Computed values

## CsTmZnTe3 (Cmcm)
r2SCAN+rVV10 results
formation energy per atom: -1.29 eV per atom

## monoclinic Ir1 Te12 V5 (Cm)
r2SCAN+rVV10 results
formation energy per atom: -0.41 eV per atom

## La2Ir2Al (Cmce)
DFT-r2SCAN results
formation energy per atom: -0.85 eV per atom

## orthorhombic As3 Ba1 Rh5 (Cmcm)
DFT-r2SCAN results
formation energy per atom: -0.68 eV per atom

## tetragonal Ba1 P2 Pd4 Sn1 (P4/mmm)
DFT-r2SCAN results
formation energy per atom: -0.70 eV per atom

## triclinic Al1 Ga2 V6 (P1̄)
DFT-r2SCAN results
formation energy per atom: -0.21 eV per atom

## triclinic C₉H₁₆ClCuNO₈ (P1̄)
r2SCAN+rVV10 results
formation energy per atom: -0.62 eV per atom

## tetragonal Cm₂PoO₂ (I4/mmm)
DFT-r2SCAN results
formation energy per atom: -2.95 eV per atom